amorphous oxide of In and Zn in the atomic ratio 2:1, O atom (neighbours In at 2.04 Å (which has 6 O), In at 2.05 Å (5 O), In at 2.11 Å (5 O)), quenched structure 8, no defects by HSE06 ΔSCF on r2SCAN geometries (remark: not checked against measurements; a learned potential made the glass) -> O 1s chemical shift in binding energy, referenced to the average of all O sites in the defect-free film -0.34 eV
Si2N2O-covered Si(001), O atom (bonded to 3 Si at 1.77 to 1.87 Å; 0.7 Å from the defect's centre; 3.2 Å into the amorphous Si2N2O from the interface) at an N vacancy (charge +1; 2.7 Å into the amorphous Si2N2O from the interface) in a stack by HSE06 ΔSCF (remark: atoms' shifts narrowly missed their lab check; one small model of the interface; atoms move off their sites) -> oxygen 1s binding energy minus its average over the interior of the amorphous Si2N2O lacking the defect 2.00 eV
amorphous oxide of In and Ga in the atomic ratio 1:5, O atom (of a hydroxyl; neighbours Ga at 1.87 Å (which has 4 O), Ga at 2.06 Å (5 O); H at 0.972 Å; 0.97 Å from the defect) at interstitial H (charge +1; as a hydroxyl; nearest metals Ga at 2.4 Å, Ga at 2.5 Å, Ga at 2.6 Å, Ga at 2.8 Å and Ga at 3.1 Å) by LAK ΔSCF on r2SCAN geometries (remark: a learned potential made the glass; includes a lasting rearrangement of the glass; without the cell's charged background, about 0.2 eV higher per unit of positive charge) -> O 1s chemical shift in binding energy, referenced to the average of all O sites in the defect-free film 1.18 eV
amorphous oxide of In and Ga in the atomic ratio 1:1, O atom (neighbours In at 2.06 Å (which has 5 O), In at 2.06 Å (5 O), In at 2.11 Å (6 O); 2.77 Å from the defect) at an O vacancy (charge 0; the missing O was bonded to 3 In and 1 Ga; nearest metals Ga at 1.5 Å, In at 2.0 Å, In at 2.4 Å, In at 2.5 Å and Ga at 3.5 Å) by LAK ΔSCF on r2SCAN geometries (remark: not checked against measurements; a learned potential made the glass) -> O 1s chemical shift in binding energy, referenced to the average of all O sites in the defect-free film -0.30 eV
amorphous oxide of In and Zn in the atomic ratio 5:1, O atom (of a hydroxyl; neighbours Zn at 2.09 Å (which has 4 O), In at 2.19 Å (5 O), In at 2.28 Å (5 O); H at 1.016 Å; 1.02 Å from the defect) at interstitial H (charge -1; as a hydroxyl; nearest metals Zn at 2.5 Å, In at 2.7 Å, In at 2.9 Å, In at 2.9 Å and In at 3.1 Å) by r2SCAN ΔSCF (remark: a learned potential made the glass; it may ionize in a larger cell; metals trap two of the electrons, and in HSE06 such forms are almost never as stable as charge +1; includes a lasting rearrangement of the glass; without the cell's charged background, about 0.2 eV higher per unit of positive charge) -> O 1s chemical shift in binding energy, referenced to the average of all O sites in the defect-free film 1.00 eV
amorphous In-Ga-Zn-O (In:Ga:Zn = 5:1:6), O atom (neighbours Zn at 1.96 Å (which has 4 O), Zn at 2.02 Å (4 O), Zn at 2.08 Å (3 O), In at 2.26 Å (6 O); 2.35 Å from the defect) at an O vacancy (charge 0; the missing O was bonded to 4 Zn; nearest metals Zn at 1.6 Å, Zn at 1.6 Å, Zn at 1.7 Å, Zn at 2.1 Å and Ga at 3.5 Å) by HSE06 ΔSCF on r2SCAN geometries (remark: not checked against measurements; a learned potential made the glass) -> O 1s chemical shift in binding energy, referenced to the average of all O sites in the defect-free film -0.01 eV
amorphous oxide of Ga and Zn in the atomic ratio 1:5, O atom (neighbours Ga at 1.84 Å (which has 4 O), Zn at 1.90 Å (3 O), Zn at 1.95 Å (4 O); 2.86 Å from the defect) at an O vacancy (charge 0; the missing O was bonded to 4 Zn; nearest metals Zn at 1.6 Å, Zn at 1.7 Å, Zn at 1.7 Å, Zn at 2.0 Å and Zn at 3.1 Å) by LAK ΔSCF on r2SCAN geometries (remark: not checked against measurements; a learned potential made the glass) -> O 1s chemical shift in binding energy, referenced to the average of all O sites in the defect-free film -0.12 eV
single-layer WSe2 with an amorphous HfO2 overlayer, O atom (bonded to 3 Hf at 2.00 to 2.20 Å; 1.1 Å from the defect's centre; 3.4 Å into the amorphous HfO2 from the interface) at an O vacancy (charge +2; 4.2 Å into the amorphous HfO2 from the interface) in a stack by PBEsol ΔSCF on HSE06+D3(BJ) geometries (remark: atoms' shifts narrowly missed their lab check; one small model of the interface; atoms move off their sites) -> O 1s binding energy shift with respect to the same atom without the defect 1.40 eV, O 1s binding-energy shift excluding final-state screening, vs. the same atom with no defect 1.30 eV, core-hole screening contribution to the O 1s shift with respect to the same atom in the absence of the defect 0.10 eV
hydroxylated anatase TiO2(001), with 4.7 terminal OH per nm², O atom (in C8H19O3Ti; bonded to C and Ti; one of 2 alike) of the adsorbed product of the step O-Ti(OtBu)3* + H2O → O-Ti(OH)(OtBu)2* + tBuOH (earlier: Ti(OtBu)4 binds at O-H and loses OtBu as tBuOH), coverage 0.78 per nm² by HSE06 ΔSCF on r2SCAN+rVV10 geometries (remark: not checked against measurements; the real surface's full reconstruction is left out; the product may have lower forms) -> core-level O 1s binding-energy shift (relative to O bonded to C and Ti in gaseous Ti(OtBu)4) 0.37 eV
hydroxylated α-cristobalite SiO2(101) (single silanols, 4.9 OH/nm²), O atom (in C9H24N3O3Zr; bonded to 2 O) of the adsorbed product of the step O-Zr(NEtMe)3* + O3 → O-Zr(NEtMe)2(NMeCHMe-OOOH)* (earlier: Zr(NEtMe)4 binds at O-H and loses NEtMe as HNEtMe), surface coverage 0.61 nm⁻² by r2SCAN ΔSCF on r2SCAN+rVV10 geometries (remark: not checked against measurements; the product may have lower forms; less sure, as electrons probably drifted into a level that the hole pulls down) -> core-level shift of O 1s with respect to the O bonded to 2 O in gaseous O3 -7.07 eV, O 1s CLS, final-state (screening) term, relative to O bonded to 2 O in gaseous O3 -2.67 eV
amorphous oxide of In and Zn in the atomic ratio 1:3, O atom (neighbours Zn at 1.89 Å (which has 4 O), Zn at 1.93 Å (4 O), Zn at 2.09 Å (4 O), In at 2.11 Å (5 O)), quenched structure 6, no defects by r2SCAN ΔSCF (remark: not checked against measurements; a learned potential made the glass) -> O 1s chemical shift in binding energy, referenced to the average of all O sites in the defect-free film -0.01 eV
Al2O3-on-GaN heterostructure with (0001) substrate orientation, O atom (bonded to 3 Al at 1.75 to 1.92 Å; 2.6 Å from the defect's centre; 2.8 Å into the amorphous Al2O3 from the interface at the Ga face (0001) of GaN) at an O vacancy with added 2 F (charge 0; 0.7 Å into the amorphous Al2O3 from the interface at the Ga face (0001) of GaN) in a stack by HSE06 ΔSCF (remark: atoms' shifts narrowly missed their lab check; one small model of the interface; the glass has partly ordered) -> O 1s binding energy shift with respect to the same atom without the defect -0.45 eV
amorphous Si2N2O (NH2: 1.7 nm⁻², OH: 3.4 nm⁻², NH: 3.4 nm⁻²), O atom (bonded to N of the surface) of reacted O2 (split into O (on N) and O (on Si)), surface coverage 0.85 nm⁻² by r2SCAN ΔSCF on r2SCAN+rVV10 geometries (remark: not checked against measurements; one small patch, and a learned potential made the glass; the surface is metastable, as it has a lower form; other products may be lower; less sure, as electrons probably drifted into a level that the hole pulls down) -> O 1s chemical shift referenced to the oxygen atom bonded to 2 H in the free H2O molecule -1.93 eV, final-state relaxation contribution to the O 1s chemical shift from oxygen bonded to 2 hydrogen atoms in the free H2O molecule -4.34 eV
monoclinic HfO2(001) film on an amorphous SiO2 substrate, O atom (bonded to 1 Si at 1.62 Å and 2 Hf at 2.08 to 2.52 Å; 2.8 Å from the defect's centre; 0.2 Å into the monoclinic HfO2 from the interface) at an O vacancy (charge -1; spin moment 1 μB; 0.6 Å into the amorphous SiO2 from the interface) in a stack by HSE06 ΔSCF (remark: atoms' shifts narrowly missed their lab check; one small model of the interface; the mean of any spin-split line) -> O 1s binding energy shift with respect to the same atom without the defect -0.46 eV
SiO2 on 4H-SiC(1-100), O atom (bonded to 1 H at 1.00 Å and 1 Si at 1.61 Å with an angle of 112°; bonded to the added H; 2.0 Å into the amorphous SiO2 from the interface) at interstitial H (charge -1; 1.2 Å into the amorphous SiO2 from the interface) in a stack by PBEsol ΔSCF on HSE06 geometries (remark: atoms' shifts narrowly missed their lab check; one small model of the interface; its carriers may lie in a trap of the stack's own; the H stays a proton, with its electrons on the stack's own atoms) -> O 1s binding energy shift with respect to the same atom without the defect -1.64 eV, O 1s binding-energy shift excluding final-state screening, vs. the same atom with no defect -2.11 eV, core-hole screening contribution to the O 1s shift with respect to the same atom in the absence of the defect 0.47 eV
SiO2 on GaN(1-100), O atom (bonded to 1 H at 0.97 Å, 1 Si at 1.71 Å and 1 Ga at 2.00 Å; 1.7 Å from the defect's centre; 0.9 Å into the amorphous SiO2 from the interface) at a Ga dangling bond (backed by three N) with added H (charge +2; 0.3 Å into the amorphous SiO2 from the interface) in a stack by r2SCAN ΔSCF on HSE06 geometries (remark: atoms' shifts narrowly missed their lab check; one small model of the interface; the passivant doesn't stay bonded at the defect; a bond of the stack has broken; the defect has rebonded away from its first site) -> O 1s binding energy shift with respect to the same atom without the defect 4.37 eV